Simulation summary

RhPt (space group R-3m), neutral Rh vacancy, 32-atom cell, Pt-rich; rSCAN (remark: doubtful: it includes the strain energy of another functional's geometry); energy of formation 1.10 eV
MoNbS4 (space group P-6m2, #187), neutral molybdenum-site vacancy, 24-atom cell, from the pure elements; PBE+D3(BJ); energy of formation 6.87 eV
Zr3GeO8 (space group I-42m), neutral Zr vacancy (4-fold site), 24-atom cell, from the pure elements; DFT (LDA) (remark: doubtful: it includes the strain energy of another functional's geometry); energy of formation 17.89 eV
Al2CuIr (space group Cmme, #67), neutral copper on the iridium site, 32-atom cell, from the pure elements; DFT (r2SCAN); energy of formation 3.06 eV
ordered AlP0.25As0.75 (space group Amm2, #38), neutral aluminum-site vacancy (next to 3 As and 1 P), 64-atom cell, from the pure elements; MACE-MPA-0 (machine-learned potential); energy of formation 3.43 eV
PtS8Zr3 (space group R-3m, #166), neutral platinum on the zirconium site, 24-atom cell, from the pure elements; DFT-PBE; energy of formation 3.90 eV
Ag (space group Fm-3m), neutral Ag interstitial, 27-atom cell, from the pure elements; MACE-MPA-0 (machine-learned potential); energy of formation 3.94 eV
rutile-type O2Zr (space group P42/mnm, #136), neutral oxygen-site vacancy, 24-atom cell, O-rich; DFT-PBE; energy of formation 6.74 eV
AlIn2P2Sb (space group I4mm, #107), neutral hydrogen at an interstitial site, 30-atom cell, from the pure elements; r²SCAN+D3(BJ)+SOC (remark: doubtful: it includes the strain energy of another functional's geometry); energy of formation -0.24 eV
LuTe2 (space group P4/nmm, #129), neutral lutetium-site vacancy, 24-atom cell, Te-rich; PET-OMat-S (machine-learned potential); energy of formation 0.03 eV
Al4C5HfZr (space group R3m, #160), neutral aluminum-site vacancy (site 1 of 4), 33-atom cell, from the pure elements; DFT-PBEsol (remark: doubtful: it includes the strain energy of another functional's geometry); energy of formation 6.35 eV
VTaSe4 (space group P-6m2), neutral Ta vacancy, 24-atom cell, from the pure elements; DFT (LDA) (remark: doubtful: it includes the strain energy of another functional's geometry); energy of formation 4.10 eV
CdPb3Te4 (space group R-3m, #166), neutral lead on the tellurium site (next to 6 Pb), 32-atom cell, from the pure elements; PET-OMat-S (machine-learned potential); energy of formation 2.11 eV
Pb2SnS2Se (space group P3m1), neutral Pb interstitial, 24-atom cell, from the pure elements; PET-OMAD-S (machine-learned potential); energy of formation 2.81 eV
C2NbV (space group P-6m2, #187), neutral vanadium-site vacancy, 36-atom cell, from the pure elements; PET-OMat-S (machine-learned potential); energy of formation 5.68 eV
AlCTaTi (space group P63mc, #186), neutral titanium-site vacancy, 32-atom cell, from the pure elements; rev-vdW-DF2 (remark: doubtful: it includes the strain energy of another functional's geometry); energy of formation 4.95 eV